Computed values

La$_5$Ni$_4$ [C2/m] | r2SCAN meta-GGA | elastic modulus c$_{46}$: 1.6 GPa
Y$_2$Zn$_3$ [Cmcm] | r2SCAN meta-GGA | elastic modulus c$_{11}$: 83.1 GPa | elastic modulus c$_{12}$: 46.7 GPa | elastic modulus c$_{13}$: 50.4 GPa | elastic modulus c$_{22}$: 128 GPa | elastic modulus c$_{23}$: 48.2 GPa | elastic modulus c$_{33}$: 131 GPa
Sc$_7$Sn$_3$ [Immm] | r2SCAN meta-GGA | elastic modulus c$_{11}$: 121 GPa | elastic modulus c$_{12}$: 38.0 GPa | elastic modulus c$_{13}$: 66.6 GPa | elastic modulus c$_{22}$: 144 GPa | elastic modulus c$_{23}$: 22.7 GPa | elastic modulus c$_{33}$: 136 GPa
Ba$_3$Ga$_4$Si$_2$ [C2/m] | r2SCAN meta-GGA | elastic modulus c$_{11}$: 92.4 GPa | elastic modulus c$_{12}$: 22.2 GPa | elastic modulus c$_{13}$: 24.4 GPa | elastic modulus c$_{22}$: 113 GPa | elastic modulus c$_{23}$: 23.0 GPa | elastic modulus c$_{33}$: 101 GPa